First-principles data

Crystal; Symmetry; Case; Functional; Remark; Result
ordered LiCl0.75Br0.25; Cmmm, #65; -; PBE; -; longest Cl–neighbour distance in the first coordination sphere 2.622 Å
ordered Mg0.5Zn0.5Cl2; P2/m, #10; -; PBE+D3(BJ); -; electron effective mass m* 0.44 m₀
CuSnO2; -; two-dimensional structure, -1.5% biaxial strain in its plane; PBE; -; E_strain 6.480 meV/atom
rhombohedral bismuth iron oxide; R3c, #161; at 15 GPa; LDA+U; -; calculated smallest direct gap 1.966 eV
Sc2GeSiO7; Cm; -; r²SCAN+D3(BJ)-ATM; -; formation energy -3.1 eV per atom
FeCoPtNi; Pm, #6; -; PBEsol; -; "DOS near EF (about ±0.4 eV) 1.087 states/eV per atom; DOS spin polarization near EF -40.78 %; largest local magnetic moment (spin contribution) 2.749 Bohr magnetons"
In3GaAl3As7; R3m; -; MACE-MPA-0 (machine-learned potential); -; bulk modulus K 61 GPa
V2MnCo3Ga2; Pn-3m, #224; -; PBE; -; magnetization M 0.2 μB per atom
AuCrS2; P-3m1, #164; -; MACE-MPA-0 (machine-learned potential); -; formation energy -0.2 eV per atom
RuZr2N3; P-3m1, #164; -; PET-OMAD-S (machine-learned potential); -; "C44 165.2 GPa; Poisson's ratio (Hill) 0.254; longitudinal wave speed cL in a polycrystal 7.454 km/s; vt (polycrystal) 4.280 km/s; Debye temperature from elastic constants 638.9 K"
Ru2Ir2Co; R3m; +1.5% uniaxial strain along [0001]; PBEsol; -; "DOS near EF (about ±0.2 eV) 1.119 states/eV per atom; DOS spin polarization near EF -9.66 %; largest local magnetic moment (spin contribution) 1.385 Bohr magnetons; E_strain 5.180 meV/atom; applied uniaxial stress (σ > 0 for tension) 8.495 GPa"
ordered K0.6Na0.4Br; I4/mmm, #139; -; r2SCAN; -; electron effective mass m* 0.38 m₀
KTlI2; P-3m1, #164; -; GW (G0W0 from LDA); -; calculated band gap 4.4 eV
Sc2AlGaN4; P3m1; -2.4% uniaxial strain along [1-100]; PBEsol; -; "a-axis lattice constant 3.288 Å; cell parameter along the c axis 31.40 Å; crystallographic density Dx 4.049 g cm⁻³; average nearest-neighbor distance 1.954 Å; minimum first-shell coordination distance d_min of Ga 1.948 Å; longest Ga–neighbour distance in the first coordination sphere 2.000 Å"
Al3NAs2; I-4m2, #119; -; PBE; -; "a-axis lattice constant 3.760 Å; cell parameter along the c axis 15.42 Å; crystallographic density Dx 3.728 g cm⁻³; average nearest-neighbor distance 2.232 Å"
Ca3In2As4; Pnnm; -; LDA; doubtful: the gap is so narrow that the bands may be crossed or inverted; calculated smallest direct gap 0.106 eV